Computed values

formula  symmetry  system  experimental value  functional  remark  result
Mo3InTe3  P63/m  Se substituting for Te, 16.7% Se  -  GGA-PBE  -  calculated energy of the lowest unoccupied state relative to the highest occupied state 0.000 eV
aluminum fluoride  Pm-3m  -  AlF3 (R-3c): band gap = 11.0 eV (approximate value)  r2SCAN meta-GGA  -  calculated largest energy gap near the Fermi level 8.669 eV; calculated energy of the lowest unoccupied state relative to the highest occupied state 8.669 eV
Al3In5N4P4  Cm  -  -  SevenNet-l3i5 (machine-learned potential)  -  Hill shear modulus 29.78 GPa; VRH-averaged elastic modulus E 80.02 GPa; highest phonon frequency at q = 0 for the cell used in the calculation 579.3 cm^-1; alloy formation enthalpy from the R3m parent compounds Al2NP and In2NP 15.09 meV atom⁻¹
In3Al2GaP3As3  Cm  (010) surface, 12.3 Å film  -  DFT-LDA  -  EA 4.22 eV
AuCuSn2  P-3m1  -  -  GGA-PBEsol  doubtful: it includes the strain energy of another functional's geometry  ΔHf -0.15 eV atom⁻¹
lanthanum tantalate(010) surface  P2/c  5.7 Å film  -  r2SCAN+D3(BJ)-ATM  -  ionization potential 7.08 eV
beta-cobalt aluminide  -  -  Young's modulus = 300 GPa (B2, 250 K)  r2SCAN meta-GGA  -  N(E) within ~0.4 eV of EF 0.366 states/eV per atom; Hill shear modulus 140.0 GPa; VRH-averaged elastic modulus E 340.2 GPa; elastic tensor component C11 345.1 GPa; elastic tensor component C12 125.6 GPa; elastic tensor component C44 164.8 GPa
orthorhombic arsenic  -  sheet, 1 layer  -  PBE+D3(BJ)  -  energy of cleavage 0.62 J m-2
wurtzite AlN  P63mc  (10-10) surface, 16.3 Å film  -  r2SCAN meta-GGA  doubtful: it includes the strain energy of another functional's geometry  surface formation energy 2.38 J m-2
CaNiZnP2  I-4m2  Pt substituting for Ni, 1 in 5  -  PET-OMat-S (machine-learned potential)  -  substitution energy E_sub -0.11 eV
RbMnTe2(100) surface  I-4m2  8.6 Å film  -  GGA-PBEsol  -  N(E) within ~0.2 eV of EF 0.358 states/eV per atom; maximum atom-resolved spin moment 3.812 μ_B
copper(I) sulfate  Fddd  sheet, 3 layers  -  r2SCAN+D3(BJ)  -  calculated bandgap energy 1.79 eV